Calculated properties

Crystal, Space group, System, Functional, Remark, Binding energy to the dislocation (positive = attractive) at a Fermi level 0.57 eV above the VBM [eV], Binding energy to the dislocation (positive = attractive) at a Fermi level 1.74 eV above the VBM [eV]
SiC, "P6_3mc, No. 186", "V_C at the Si core of the vacancy-type Frank partial, 4H, 1/4[0001] Burgers vector, ⟨11-20⟩ line, (0001) fault, lowest core configuration found, one defect per 12.3 Å of dislocation line", r2SCAN, this method missed its lab check in Si; may include the metastable core's own relaxation, 1.89, 2.99